First-principles data

Sr3CaCu2 (P4/mmm) by r²SCAN -> volumetric mass density 3.557 g/cm³, nearest-neighbor distance averaged over all atoms 3.345 Å, a-axis lattice constant 3.810 Å, cell parameter along the c axis 13.83 Å, ⟨d_NN⟩ (Cu site, 8-fold coordination) 3.268 Å
magnesium zirconium titanium oxide (Mg2Zr3TiO10) (Cm) by rigid-ion Morse (force field) -> speed of sound (shear waves, polycrystal) 4.153 km/s, θ_D from the mean sound velocity 583.5 K
Hg7S2Se2Te3 (C2/m) by GGA-PBEsol -> electronic density of states near the Fermi level (within about 0.4 eV) 0.416 states/eV per atom
HfNb2C2N (P3m1) by r2SCAN-L -> average volume per atom 11.5 Å^3/atom